DFT results

| formula | space group | system | functional | remark | result |
|---|---|---|---|---|---|
| scandium indium nitride (Sc6In2N) | Fm-3m, cubic | -1.5% biaxial strain parallel to (111) | PET-OMat-S (machine-learned potential) | - | cell volume per atom 20.0 A^3/atom |
| In2B4PSb5 | P3m1 | +1.5% biaxial strain in the (0001) plane | HSE | - | mean density of states in a window of roughly ±0.4 eV centred on EF 0.267 states/eV per atom |
| Co3Al2 intermetallic | R-3m, rhombohedral | +0.8% [0001] uniaxial strain | r²SCAN | - | average transverse strain -0.080 % |
| K3AsP2 | C2/c, monoclinic | - | DFT-LDA | doubtful | directionally averaged hole effective mass (harmonic mean) 2.161 m_0 |
| cesium indium copper arsenide (Cs4InCuAs2) | C2/m, monoclinic | - | PET-OMAD-S (machine-learned potential) | - | lowest ω_opt(Γ) (< 0 if imaginary) -71.94 cm⁻¹ |
| Ga4AlN2As3 | R3m, rhombohedral | +1% biaxial strain parallel to (0001) | r²SCAN | - | εzz (z normal to the (0001) plane) -0.481 % |
| C8H6N2O2Se4 | P-1 | - | HSE06+D3(BJ) | - | calculated lowest direct band-gap energy E_dir 1.338 eV; directionally averaged hole effective mass (harmonic mean) 0.522 m_0 |
| thortveitite-type manganese(II) diarsenate | - | FM ordering | rSCAN | - | largest local magnetic moment (spin contribution) 4.560 μ_B |
| lead titanium oxide (Pb2TiO4) | I4/mmm, tetragonal | under 6 GPa | HSE | - | calculated band gap 2.36 eV |
| CaPbC2O6 | R-3 | - | r²SCAN | - | ρ 4.524 g/cc; mean nearest-neighbour (NN) spacing 1.525 Å; unit-cell edge length a 5.164 Å; unit cell dimension c 17.51 Å; average Pb-site bond length (6 nearest neighbors) 2.585 Å |
| ordered Mg3PdAl0.5Ga0.5 | Pmm2, orthorhombic | +1% [010] uniaxial strain | HSE | doubtful | strain energy Es 0.447 meV atom⁻¹ |
| PbSn2CdS4 | P2/m | - | GGA-PBEsol | - | formation energy per atom -0.47 eV per atom |
| CaSbAsO6 | P312, trigonal | - | LMBJ | doubtful | directionally averaged hole effective mass (harmonic mean) 5.334 m_0 |
| SrMgYTaO6 | F-43m, cubic | - | rMS-RPBEl | - | formation energy per atom -2.78 eV per atom |
| PdPtAgZn intermetallic | I4/mmm, tetragonal | - | r²SCAN | - | ρ 13.08 g/cc; mean nearest-neighbour (NN) spacing 2.659 Å; unit-cell edge length a 4.121 Å; unit cell dimension c 14.20 Å; average Ag-site bond length (12 nearest neighbors) 2.868 Å |
| sodium manganese tin selenide (Na2MnSnSe4) | I-4, tetragonal | +1.2% [001] uniaxial strain | GGA-PBEsol | - | largest local magnetic moment (spin contribution) 4.105 μ_B; strain energy Es 0.018 meV atom⁻¹; uniaxial tensile stress (negative in compression) 0.043 GPa |
| TaCo intermetallic | P21/m, monoclinic | - | r²SCAN+rVV10 | - | cell volume per atom 14.0 A^3/atom |
| Li5Ge | R32 | - | MACE-MPA-0 (machine-learned potential) | - | formation energy per atom -0.22 eV per atom |
| Sr2HfTiSe6 | P4mm | - | optPBE-vdW | - | cell volume per atom 27.5 A^3/atom |
| barium palladium sulfide (BaPd2S4) | P21/m, monoclinic | +0.8% biaxial strain parallel to (001) | r²SCAN | - | cell volume per atom 22.6 A^3/atom |
| YTiNbIr2 | I-4m2 | - | LAK | - | mean density of states in a window of roughly ±0.2 eV centred on EF 0.637 states/eV per atom |
| Be3CdHg3S7 | R3m | +1% uniaxial strain along [0001] | r²SCAN | - | calculated lowest direct band-gap energy E_dir 0.517 eV |
| ZrTeSe | P-3m1, trigonal | - | r²SCAN | doubtful: it includes the strain energy of another functional's geometry | formation energy per atom -1.31 eV per atom |
| lithium bismuth oxide (LiBiO2) | P21/m, monoclinic | - | rev-vdW-DF2 | - | formation energy per atom -1.63 eV per atom |